First-principles data

An O atom (neighbours In at 2.13 Å (which has 4 O), In at 2.21 Å (4 O), In at 2.28 Å (5 O), In at 2.29 Å (6 O); 3.08 Å from the defect) at an O vacancy (charge +1; the missing O was bonded to 4 In; nearest metals In at 2.2 Å, In at 2.3 Å, In at 2.5 Å, In at 2.5 Å and Ga at 3.5 Å) in InGaZnO₄ (amorphous, low density, 5.53 g/cm³) was studied in LAK on r2SCAN geometries (remark: not checked against measurements; a learned potential made the glass; this form is never the stable one in HSE06), where its one-third of the trace of the ¹⁷O hyperfine tensor equals -97.0 MHz, its principal ¹⁷O HFCC (smallest in magnitude) equals -81.0 MHz, its intermediate-magnitude ¹⁷O A-tensor principal component equals -81.0 MHz and its ¹⁷O hyperfine principal value (largest in magnitude) equals -130 MHz.